HSE06 predicts that the complex formed by phosphorus at the silicon position and a vacancy on the silicon sublattice in 4H-CSi (space group P6₃mc, No. 186) (first defect on the hexagonal (h) and second on the cubic (k) Si site, net magnetic moment 2 μB when the charge is -1 and 1 μB when it is -2) has a charge-state transition level (-1/-2) referenced to the VBM of 2.31 eV and a charge-state transition level (-1/-2) under the CBM of 0.83 eV.